Relaxed structures from a DFT study of Cu at the Σ3 (112)[1-10] symmetric tilt grain boundary in bcc W

They can include metastable forms and reference structures, such as a clean host or a free molecule. Learned potentials proposed many of the starting structures, and made any amorphous part.

A periodic cell (1 Cu and 119 W atoms), relaxed in r2SCAN with the first 18 atoms held:
120
Lattice="8.9633 0 0 4.4816 8.2333 0 0 0 26.0521" pbc="T T T"
W 4.482 0.479 0
W 8.963 0.479 0
W 4.482 3.223 0
W 8.963 3.223 0
W 4.482 5.967 0
W 8.963 5.967 0
W 2.241 2.288 1.37
W 6.722 2.288 1.37
W 6.722 5.033 1.37
W 11.204 5.033 1.37
W 6.722 7.777 1.37
W 11.204 7.777 1.37
W 2.241 2.288 24.682
W 6.722 2.288 24.682
W 6.722 5.033 24.682
W 11.204 5.033 24.682
W 6.722 7.777 24.682
W 11.204 7.777 24.682
W 4.482 1.381 2.635
W 8.964 1.382 2.636
W 4.482 4.126 2.636
W 8.963 4.126 2.635
W 4.481 6.87 2.634
W 8.964 6.87 2.634
W 2.24 0.452 3.936
W 6.723 0.454 3.933
W 2.242 3.199 3.934
W 6.722 3.196 3.934
W 6.722 5.942 3.933
W 11.204 5.941 3.936
W 4.482 2.288 5.223
W 8.964 2.288 5.224
W 4.485 5.033 5.223
W 8.961 5.032 5.223
W 4.482 7.778 5.224
W 8.964 7.778 5.224
W 2.242 1.379 6.518
W 6.723 1.376 6.523
W 2.242 4.113 6.531
W 6.723 4.122 6.521
W 6.724 6.865 6.52
W 11.205 6.862 6.519
W 4.483 0.466 7.817
W 8.965 0.466 7.818
W 4.479 3.213 7.819
W 8.97 3.213 7.818
W 4.48 5.953 7.814
W 8.969 5.953 7.814
W 2.243 2.267 9.142
W 6.724 2.303 9.097
W 6.724 5.042 9.108
W 11.206 5.051 9.115
W 6.725 7.78 9.086
W 11.206 7.784 9.106
W 4.484 1.374 10.406
W 8.964 1.373 10.407
W 4.482 4.118 10.398
W 8.968 4.119 10.397
W 4.515 6.877 10.412
W 8.934 6.878 10.412
Cu 2.241 0.465 11.617
W 6.725 0.462 11.641
W 2.244 3.208 11.665
W 6.725 3.217 11.666
W 6.725 5.958 11.667
W 11.206 5.958 11.672
W 4.472 2.26 12.994
W 8.977 2.26 12.997
W 4.486 5.011 13.03
W 8.963 5.011 13.029
W 4.491 7.743 13.027
W 8.96 7.743 13.027
W 2.244 0.454 14.304
W 6.725 0.446 14.379
W 2.243 3.206 14.389
W 6.725 3.182 14.388
W 6.725 5.937 14.395
W 11.206 5.943 14.395
W 4.474 1.36 15.646
W 8.976 1.359 15.647
W 4.486 6.854 15.64
W 8.963 6.854 15.64
W 4.485 4.103 15.653
W 8.965 4.103 15.654
W 2.243 2.282 16.932
W 6.725 2.284 16.943
W 6.725 5.031 16.949
W 11.207 5.036 16.949
W 6.724 7.775 16.931
W 11.206 7.781 16.943
W 4.483 0.458 18.23
W 8.967 0.457 18.23
W 4.483 3.201 18.235
W 8.966 3.201 18.235
W 4.483 5.947 18.234
W 8.966 5.947 18.234
W 2.242 1.368 19.529
W 6.724 1.37 19.529
W 2.242 4.112 19.53
W 6.724 4.114 19.532
W 6.724 6.86 19.529
W 11.205 6.859 19.532
W 4.481 2.283 20.829
W 8.963 2.282 20.829
W 4.483 5.028 20.829
W 8.962 5.028 20.829
W 4.482 7.771 20.828
W 8.963 7.772 20.828
W 2.241 0.45 22.117
W 6.722 0.449 22.119
W 2.241 3.194 22.118
W 6.722 3.194 22.118
W 6.722 5.938 22.116
W 11.204 5.938 22.117
W 4.481 1.38 23.416
W 8.963 1.38 23.417
W 4.481 4.124 23.418
W 8.963 4.124 23.418
W 4.481 6.868 23.417
W 8.963 6.868 23.417

A periodic cell (1 Cu and 119 W atoms), relaxed in r2SCAN with the first 18 atoms held:
120
Lattice="8.9633 0 0 4.4816 8.2333 0 0 0 26.0521" pbc="T T T"
W 4.482 0.479 0
W 8.963 0.479 0
W 4.482 3.223 0
W 8.963 3.223 0
W 4.482 5.967 0
W 8.963 5.967 0
W 2.241 2.288 1.37
W 6.722 2.288 1.37
W 6.722 5.033 1.37
W 11.204 5.033 1.37
W 6.722 7.777 1.37
W 11.204 7.777 1.37
W 2.241 2.288 24.682
W 6.722 2.288 24.682
W 6.722 5.033 24.682
W 11.204 5.033 24.682
W 6.722 7.777 24.682
W 11.204 7.777 24.682
W 4.482 1.38 2.635
W 8.963 1.379 2.635
W 4.482 4.123 2.634
W 8.964 4.126 2.635
W 4.482 6.869 2.636
W 8.964 6.87 2.636
W 2.241 0.452 3.934
W 6.723 0.453 3.934
W 2.242 3.197 3.932
W 6.723 3.197 3.932
W 6.721 5.941 3.932
W 11.208 5.941 3.932
W 4.482 2.284 5.223
W 8.964 2.285 5.219
W 4.483 5.03 5.222
W 8.964 5.022 5.228
W 4.483 7.773 5.222
W 8.964 7.771 5.22
W 2.242 1.373 6.516
W 6.724 1.372 6.516
W 6.727 4.12 6.516
W 11.204 4.118 6.516
W 6.727 6.859 6.515
W 11.203 6.859 6.515
W 4.484 0.455 7.811
W 8.966 0.456 7.807
W 4.484 3.206 7.808
W 8.966 3.184 7.837
W 4.484 5.948 7.816
W 8.966 5.961 7.82
W 2.253 2.291 9.093
W 6.716 2.291 9.093
W 6.729 5.035 9.096
W 11.203 5.034 9.096
W 6.697 7.799 9.113
W 11.234 7.8 9.114
W 4.484 1.355 10.391
Cu 8.966 1.393 10.383
W 4.484 4.099 10.399
W 8.966 4.117 10.385
W 4.485 6.844 10.395
W 8.966 6.857 10.398
W 2.215 3.167 11.629
W 6.755 3.165 11.629
W 2.236 0.446 11.665
W 6.734 0.445 11.665
W 6.724 5.941 11.655
W 11.209 5.941 11.654
W 4.485 2.262 13.014
W 8.966 2.267 13.012
W 4.484 4.994 13.011
W 8.966 5.012 13.017
W 8.965 7.747 13.027
W 4.484 7.751 13.004
W 2.248 0.458 14.386
W 6.72 0.458 14.386
W 2.237 3.202 14.377
W 6.731 3.203 14.378
W 6.725 5.946 14.391
W 11.206 5.945 14.391
W 4.484 1.368 15.648
W 8.965 1.36 15.64
W 4.484 4.106 15.65
W 4.484 6.855 15.649
W 8.965 4.108 15.651
W 8.966 6.853 15.656
W 2.243 2.294 16.945
W 6.725 2.293 16.945
W 6.723 5.037 16.945
W 11.208 5.037 16.945
W 6.724 7.784 16.948
W 11.207 7.784 16.947
W 4.484 0.461 18.236
W 8.966 0.461 18.236
W 4.484 3.205 18.236
W 8.966 3.204 18.233
W 4.484 5.949 18.235
W 8.966 5.949 18.238
W 2.242 1.373 19.534
W 6.724 1.373 19.533
W 2.243 4.117 19.533
W 6.723 4.117 19.533
W 6.723 6.862 19.533
W 11.206 6.861 19.532
W 4.482 2.285 20.83
W 8.963 2.286 20.83
W 4.482 5.03 20.831
W 8.964 5.029 20.831
W 4.482 7.774 20.831
W 8.964 7.774 20.831
W 2.241 0.452 22.118
W 6.722 0.452 22.118
W 2.241 3.196 22.12
W 6.722 3.196 22.119
W 6.723 5.94 22.12
W 11.204 5.941 22.12
W 4.482 1.38 23.418
W 8.963 1.381 23.418
W 4.482 4.125 23.417
W 8.963 4.125 23.418
W 4.482 6.87 23.418
W 8.963 6.87 23.418

A periodic cell (1 Cu and 119 W atoms), relaxed in r2SCAN with the first 18 atoms held:
120
Lattice="8.9633 0 0 4.4816 8.2333 0 0 0 26.0521" pbc="T T T"
W 4.482 0.479 0
W 8.963 0.479 0
W 4.482 3.223 0
W 8.963 3.223 0
W 4.482 5.967 0
W 8.963 5.967 0
W 2.241 2.288 1.37
W 6.722 2.288 1.37
W 6.722 5.033 1.37
W 11.204 5.033 1.37
W 6.722 7.777 1.37
W 11.204 7.777 1.37
W 2.241 2.288 24.682
W 6.722 2.288 24.682
W 6.722 5.033 24.682
W 11.204 5.033 24.682
W 6.722 7.777 24.682
W 11.204 7.777 24.682
W 4.482 1.378 2.634
W 8.964 1.378 2.635
W 4.482 4.123 2.634
W 8.964 4.123 2.635
W 4.482 6.867 2.634
W 8.963 6.867 2.634
W 2.241 0.448 3.931
W 6.723 0.448 3.931
W 2.241 3.193 3.933
W 6.723 3.193 3.933
W 6.722 5.939 3.933
W 11.206 5.939 3.933
W 4.482 2.28 5.222
W 8.964 2.28 5.221
W 4.482 5.023 5.221
W 8.964 5.026 5.222
W 4.482 7.77 5.224
W 8.964 7.77 5.223
W 2.244 1.37 6.521
W 6.723 1.37 6.521
W 2.243 4.114 6.517
W 6.723 4.114 6.517
W 6.722 6.855 6.519
W 11.207 6.856 6.518
W 4.484 0.451 7.814
W 8.966 0.451 7.809
W 4.484 3.197 7.818
W 8.966 3.201 7.814
W 4.484 5.942 7.817
W 8.966 5.941 7.824
W 2.243 2.283 9.098
W 6.726 2.283 9.098
W 6.727 5.03 9.103
W 11.204 5.031 9.103
W 6.723 7.776 9.105
W 11.208 7.777 9.105
W 4.484 1.355 10.401
W 8.967 1.364 10.395
W 4.484 4.093 10.398
W 8.966 4.081 10.409
W 4.484 6.841 10.401
W 8.966 6.851 10.411
W 2.223 0.456 11.679
W 6.747 0.457 11.678
W 2.231 3.189 11.672
W 6.739 3.187 11.672
W 6.729 5.927 11.655
W 11.204 5.927 11.655
W 4.485 2.25 13.024
Cu 8.966 2.157 13.026
W 4.484 5.007 13.024
W 8.967 4.963 13.025
W 4.482 7.69 13.025
W 8.966 7.748 13.024
W 2.221 0.479 14.37
W 6.748 0.479 14.371
W 2.23 3.212 14.378
W 6.738 3.211 14.378
W 6.728 5.949 14.398
W 11.204 5.948 14.399
W 4.484 1.37 15.648
W 8.966 4.098 15.645
W 4.485 6.856 15.649
W 8.966 6.867 15.641
W 8.966 1.38 15.655
W 4.485 4.107 15.653
W 6.728 5.045 16.948
W 11.205 5.044 16.948
W 6.723 7.791 16.946
W 11.209 7.79 16.945
W 2.243 2.297 16.953
W 6.725 2.297 16.953
W 4.484 0.462 18.237
W 8.965 0.462 18.242
W 4.485 3.208 18.233
W 8.965 3.212 18.237
W 4.484 5.953 18.234
W 8.966 5.953 18.228
W 2.243 1.379 19.53
W 6.723 1.379 19.531
W 6.723 4.123 19.534
W 11.206 4.123 19.535
W 6.722 6.865 19.533
W 11.207 6.865 19.533
W 4.482 2.288 20.83
W 8.963 2.288 20.83
W 4.482 5.031 20.83
W 8.963 5.033 20.829
W 4.482 7.778 20.828
W 8.964 7.779 20.829
W 2.241 0.453 22.12
W 6.722 0.453 22.12
W 2.241 3.198 22.118
W 6.722 3.198 22.118
W 6.721 5.944 22.119
W 11.205 5.945 22.118
W 4.482 1.381 23.418
W 8.963 1.382 23.416
W 4.482 4.125 23.417
W 8.963 4.127 23.417
W 4.481 6.87 23.417
W 8.963 6.87 23.418

A slab (1 Cu and 120 W atoms), relaxed in r2SCAN with the first 18 atoms held:
121
Lattice="8.9633 0 0 4.4816 8.2333 0 0 0 37.33" pbc="T T F"
W 2.239 2.252 17.942
W 6.721 2.252 17.942
W 6.721 4.997 17.942
W 11.203 4.997 17.942
W 6.721 7.741 17.942
W 11.203 7.741 17.942
W 4.48 0.487 19.323
W 8.961 0.487 19.323
W 4.48 3.231 19.323
W 8.962 3.231 19.323
W 4.48 5.976 19.323
W 8.962 5.976 19.323
W 2.239 2.33 20.679
W 6.721 2.33 20.679
W 6.721 5.074 20.679
W 11.203 5.074 20.679
W 6.721 7.819 20.679
W 11.203 7.819 20.679
W 4.49 2.187 6.504
W 8.971 2.187 6.503
W 4.49 4.931 6.504
W 8.971 4.931 6.503
W 4.49 7.676 6.504
W 8.971 7.676 6.504
W 2.247 0.419 7.601
W 6.729 0.419 7.601
W 2.248 3.163 7.601
W 6.729 3.163 7.601
W 6.729 5.908 7.601
W 11.211 5.908 7.601
W 4.487 1.375 8.912
W 8.969 1.375 8.912
W 4.487 4.12 8.912
W 8.969 4.12 8.912
W 4.487 6.864 8.912
W 8.969 6.864 8.912
W 2.245 2.275 10.196
W 6.726 2.275 10.196
W 6.726 5.019 10.196
W 11.208 5.019 10.196
W 6.726 7.764 10.196
W 11.208 7.764 10.196
W 4.485 0.434 11.521
W 8.967 0.434 11.521
W 4.485 3.179 11.521
W 8.967 3.179 11.521
W 4.485 5.923 11.521
W 8.967 5.923 11.521
W 2.243 1.34 12.796
W 6.724 1.34 12.796
W 2.243 4.084 12.796
W 6.724 4.084 12.796
W 6.724 6.829 12.796
W 11.206 6.829 12.796
W 4.482 2.264 14.095
W 8.964 2.264 14.095
W 4.482 5.009 14.095
W 8.964 5.009 14.095
W 4.482 7.753 14.095
W 8.964 7.753 14.095
W 2.241 0.425 15.376
W 6.723 0.425 15.376
W 2.241 3.17 15.376
W 6.723 3.17 15.376
W 6.723 5.914 15.376
W 11.204 5.914 15.376
W 4.481 1.354 16.684
W 8.963 1.354 16.684
W 4.481 4.098 16.684
W 8.963 4.098 16.684
W 4.481 6.843 16.684
W 8.963 6.843 16.684
W 4.481 1.416 21.955
W 8.962 1.415 21.955
W 4.481 4.159 21.955
W 8.962 4.16 21.955
W 4.481 6.903 21.953
W 8.962 6.905 21.954
W 2.239 0.494 23.25
W 6.721 0.494 23.25
W 2.239 3.239 23.249
W 6.721 3.239 23.25
W 6.721 5.983 23.249
W 11.202 5.983 23.249
W 4.48 2.315 24.537
W 8.962 2.318 24.535
W 4.48 5.059 24.536
W 8.962 5.061 24.537
W 4.48 7.805 24.534
W 8.962 7.806 24.538
W 2.241 1.412 25.816
W 6.72 1.412 25.816
W 6.722 4.155 25.817
W 11.202 4.156 25.817
W 6.725 6.899 25.817
W 11.2 6.899 25.818
W 4.48 0.505 27.144
W 8.963 0.495 27.117
W 4.481 3.248 27.139
W 8.962 3.253 27.137
W 4.481 5.993 27.132
W 8.962 5.991 27.145
W 2.24 2.352 28.426
W 6.722 2.352 28.426
W 6.724 5.097 28.426
W 11.201 5.097 28.426
W 6.73 7.838 28.421
W 11.195 7.838 28.421
W 8.963 1.362 29.692
W 4.482 4.146 29.733
W 4.481 6.875 29.72
W 8.963 6.893 29.742
W 4.481 1.392 29.754
W 8.963 4.146 29.767
W 2.207 0.446 30.85
W 6.757 0.444 30.849
W 2.256 3.176 30.848
W 6.707 3.176 30.848
W 6.709 5.918 30.834
W 11.218 5.918 30.834
Cu 8.965 2.332 31.969

A slab (1 Cu and 119 W atoms), relaxed in r2SCAN with the first 18 atoms held:
120
Lattice="8.9633 0 0 4.4816 8.2333 0 0 0 37.33" pbc="T T F"
W 2.239 2.252 17.942
W 6.721 2.252 17.942
W 6.721 4.997 17.942
W 11.203 4.997 17.942
W 6.721 7.741 17.942
W 11.203 7.741 17.942
W 4.48 0.487 19.323
W 8.961 0.487 19.323
W 4.48 3.231 19.323
W 8.962 3.231 19.323
W 4.48 5.976 19.323
W 8.962 5.976 19.323
W 2.239 2.33 20.679
W 6.721 2.33 20.679
W 6.721 5.074 20.679
W 11.203 5.074 20.679
W 6.721 7.819 20.679
W 11.203 7.819 20.679
W 4.489 2.188 6.503
W 8.971 2.188 6.503
W 4.489 4.932 6.503
W 8.971 4.932 6.503
W 4.489 7.676 6.503
W 8.971 7.677 6.503
W 2.247 0.42 7.601
W 6.729 0.42 7.601
W 2.247 3.164 7.601
W 6.729 3.164 7.601
W 6.729 5.909 7.601
W 11.211 5.909 7.601
W 4.487 1.376 8.912
W 8.969 1.376 8.912
W 4.487 4.121 8.912
W 8.969 4.121 8.912
W 4.487 6.865 8.912
W 8.969 6.865 8.912
W 2.244 2.276 10.196
W 6.726 2.276 10.196
W 6.726 5.02 10.196
W 11.208 5.02 10.196
W 6.726 7.765 10.196
W 11.208 7.764 10.196
W 4.485 0.435 11.52
W 8.966 0.435 11.52
W 4.485 3.179 11.52
W 8.966 3.179 11.52
W 4.485 5.924 11.52
W 8.966 5.924 11.52
W 2.243 1.34 12.796
W 6.724 1.34 12.796
W 2.243 4.085 12.796
W 6.724 4.085 12.796
W 6.724 6.829 12.796
W 11.206 6.829 12.796
W 4.482 2.265 14.095
W 8.964 2.265 14.095
W 4.483 5.009 14.095
W 8.964 5.009 14.095
W 4.483 7.753 14.095
W 8.964 7.753 14.095
W 2.241 0.425 15.376
W 6.723 0.426 15.376
W 2.241 3.17 15.376
W 6.723 3.17 15.376
W 6.723 5.914 15.376
W 11.204 5.914 15.376
W 4.481 1.354 16.684
W 8.963 1.354 16.684
W 4.481 4.098 16.684
W 8.963 4.098 16.684
W 4.481 6.843 16.684
W 8.963 6.843 16.684
W 4.481 1.415 21.953
W 8.963 1.415 21.954
W 4.481 4.161 21.954
W 8.962 4.161 21.955
W 4.48 6.904 21.953
W 8.963 6.904 21.952
W 6.722 0.493 23.249
W 2.24 3.24 23.248
W 6.721 3.235 23.249
W 6.721 5.982 23.245
W 2.239 0.489 23.251
W 11.203 5.983 23.251
W 4.479 2.316 24.533
W 8.964 2.316 24.533
W 4.485 5.062 24.535
W 8.959 5.061 24.535
W 4.482 7.805 24.537
W 8.962 7.806 24.537
W 2.241 1.414 25.809
W 6.722 1.403 25.817
W 11.204 4.148 25.821
W 6.722 4.151 25.815
W 6.723 6.895 25.827
W 11.204 6.897 25.816
W 4.474 0.506 27.14
W 8.97 0.506 27.14
W 4.476 3.251 27.138
W 8.97 3.251 27.138
W 4.476 5.993 27.134
W 8.97 5.993 27.134
W 2.241 2.324 28.438
W 6.724 2.338 28.408
W 6.724 5.079 28.428
W 11.204 5.108 28.43
W 6.723 7.823 28.374
W 11.205 7.836 28.431
W 4.498 1.431 29.748
W 8.951 1.431 29.748
W 4.467 4.14 29.725
W 8.98 4.14 29.726
W 4.52 6.904 29.729
W 8.925 6.904 29.731
Cu 2.243 0.392 30.747
W 6.725 0.408 30.836
W 6.725 3.125 30.817
W 2.245 3.167 30.811
W 6.722 5.832 30.809
W 11.205 5.942 30.813
